Calculated properties

crystal	space group	system	method	E_strain [meV per atom]	half-trace of the in-plane stress tensor (compression negative) [GPa]
Fe3CdSn	R3m	+0.75% biaxial strain in the (0001) plane	PET-OMat-S (machine-learned potential)	1.086	1.448